TASK gives an N vacancy near the interface of SiO2 on Si3N4 (5.8 Å into the amorphous Si3N4 from interface 1, at a site bonded to 3 Si) (remark: one site in one model; shallow levels aren't counted; includes a wider rearrangement of the stack; probably a metastable form) a stable defect charge at EF − EV = 0, with EV that of a-Si3N4 of 1 e and an equilibrium charge state at EF = EC in a-Si3N4 of -3 e.